First-principles data

Within DFT-r2SCAN, the cubic Hf3Ag (310) surface (space group Pm-3m) is found to have a work function of 3.66 eV.
the orthorhombic FeGeSi (110) surface (space group Cmce) (without spin polarization) was studied in DFT-r2SCAN, where its work function equals 4.92 eV.
the orthorhombic TaW2B (041) surface (space group Cmcm) was studied in DFT-PBEsol, where its work function equals 4.63 eV.
Within DFT-r2SCAN, the (151) surface of CoNiPt (space group Cmcm) is found to have a work function of 4.91 eV.
the tetragonal Sc3Ru4Sn (111) surface (space group P4/mmm) was studied in DFT-r2SCAN, where its work function equals 3.72 eV.
the orthorhombic CaNi2O4 (101) surface (space group Pnma) was studied in DFT-r2SCAN, where its work function equals 5.75 eV.
the rhombohedral Nb3BN (01-12) surface (space group R-3) was studied in DFT-r2SCAN, where its work function equals 3.62 eV.
the cubic Re3Ni (111) surface (space group Pm-3m) (without spin polarization) was studied in DFT-PBEsol, where its work function equals 5.43 eV.
the orthorhombic Cs2Au3 (001) surface (space group Immm) was studied in r2SCAN+rVV10, where its work function equals 1.60 eV.
In experiments on Zr (α, P63/mmc), the work function is 4.05 eV. Within r2SCAN+D4, the (01-15) surface of Zr (space group R-3m) is found to have a work function of 4.05 eV.
the tetragonal InNbO2F (001) surface (space group P4/mmm) was studied in DFT-r2SCAN, where its work function equals 3.96 eV.
the orthorhombic Mg2Re4Si5 (101) surface (space group Ibam) was studied in DFT-r2SCAN, where its work function equals 4.10 eV.
Within DFT-PBEsol, the (114) surface of TaNi2B2 (space group I4/mmm) (no spin) is found to have a work function of 4.60 eV.
Within DFT-r2SCAN, the orthorhombic TaNiIr (201) surface (space group Pnma) (without spin polarization) is found to have a work function of 4.37 eV.
the monoclinic BiInS2 (101) surface (space group P21/m) was studied in r2SCAN+rVV10, where its work function equals 4.78 eV.
the AlB2-type MgB2 (10-13) surface (space group P6/mmm) was studied in DFT-r2SCAN, where its work function equals 4.42 eV.
Within DFT-r2SCAN, the orthorhombic CoFe2N3 (010) surface (space group Imm2) is found to have a work function of 4.97 eV.
the cubic VRu3C (210) surface (space group Pm-3m) was studied in DFT-r2SCAN, where its work function equals 4.26 eV.
Within DFT-r2SCAN, the (12-38) surface of TiWRe2 (space group R-3m) is found to have a work function of 4.14 eV.
Within DFT-r2SCAN, the antiperovskite Fe4N (111) surface is found to have a work function of 5.12 eV.
Within DFT-r2SCAN, the tetragonal Hf2CN (100) surface (space group I41/amd) is found to have a work function of 2.56 eV.
Within DFT-r2SCAN, the gamma-TiCu (102) surface (space group P4/nmm) is found to have a work function of 4.24 eV.
The (0001) surface of ScBC (space group P63/mmc) was studied in DFT-r2SCAN, where its work function equals 3.81 eV.
Within DFT-r2SCAN, the cubic Sc6In2O (110) surface (space group Fm-3m) is found to have a work function of 3.43 eV.